When Sc2 Se1 (P6_3/mmc) is calculated with DFT-r2SCAN, the maximum ρλ over the transport axes is 35.3 ×10⁻¹⁶ Ω m² and the degree of spin polarization of the current is -12 %.
When Nb1 P1 Ti1 (Pnma) is calculated with DFT-r2SCAN, the maximum ρλ over the transport axes is 21.5 ×10⁻¹⁶ Ω m².
When Pt2 Ru3 (C2/m) is calculated with DFT-r2SCAN, the maximum ρλ over the transport axes is 6.46 ×10⁻¹⁶ Ω m².
We ran DFT-r2SCAN on Ir2ZnGe (P4/mmm) and found that its maximum ρλ over the transport axes is 23.8 ×10⁻¹⁶ Ω m².